DFT results

HSE06 run on ordered Ga0.75Al0.25P (space group C2221), zinc incorporated on the gallium sublattice (site 1 of 2), 1 in 12 finished: theoretical widest gap in the density of states around EF = 2.178 eV, theoretical ε(lowest unoccupied) − ε(highest occupied) = 0.000 eV
r2SCAN run on CaMgPt2Al2 (space group P-3m1), In substituting for Al, 1 in 12 finished: density of states within about 0.4 eV of the Fermi energy = 0.351 states/eV per atom
HSE06 run on cubic perovskite cesium strontium fluoride finished: theoretical widest gap in the density of states around EF = 8.324 eV, theoretical ε(lowest unoccupied) − ε(highest occupied) = 8.324 eV
r2SCAN run on Sr2GaSbP(100) slab (space group P21/m), 13.9 Å film finished: work function Φ = 2.87 eV